DFT results

InGaZnO4 in the amorphous phase, In atom (with a share of the trapped electrons; neighbours O at 2.09, 2.18, 2.28 and 2.44 Å; nearest metal Zn at 2.54 Å; 4.86 Å from the defect) at an O vacancy holding one H (charge -1; as H on metal; the missing O was bonded to 1 Ga and 3 Zn; nearest metals Zn at 1.8 Å, Zn at 1.9 Å, Zn at 2.0 Å, Ga at 3.0 Å and In at 3.3 Å) | LAK ΔSCF on r2SCAN geometries (remark: not checked against measurements; a learned potential made the glass; it may ionize in a larger cell; metals trap two of the electrons, and in HSE06 such forms are almost never as stable as charge +1; without the cell's charged background, about 0.2 eV higher per unit of positive charge) | In 3d core-level binding energy shift relative to the In average in the defect-free film -0.82 eV